Computed values

[GGA-PBEsol] CuO (P42/mnm): density of states within about 0.2 eV of the Fermi level = 1.006 states/eV per atom
[SCAN] HfTa2 (Fd-3m): density of states within about 0.2 eV of the Fermi level = 2.101 states/eV per atom
[GGA-PBEsol] ordered Hf0.25Zr0.75C (C2/m, no. 12), +3% biaxial strain in the (010) plane: density of states within about 0.2 eV of the Fermi level = 0.152 states/eV per atom
[GGA-PBEsol] WVO4 (Cmmm), at 8 GPa: density of states within about 0.2 eV of the Fermi level = 0.545 states/eV per atom